Computed values

Sr2ScTaO6 (P4/mmm) / SevenNet-0 (machine-learned potential) / energy of formation -3.19 eV per atom
NaLa2TaO6 (P21/c) / optB88-vdW (remark: doubtful: it includes the strain energy of another functional's geometry) / energy of formation -3.52 eV per atom
CuAlBr4 (Cmmm) / r2SCAN+D3(BJ) (remark: doubtful: it includes the strain energy of another functional's geometry) / energy of formation -1.03 eV per atom
ZnMnO2 (P4mm) / LDA (remark: doubtful: it includes the strain energy of another functional's geometry) / energy of formation -1.28 eV per atom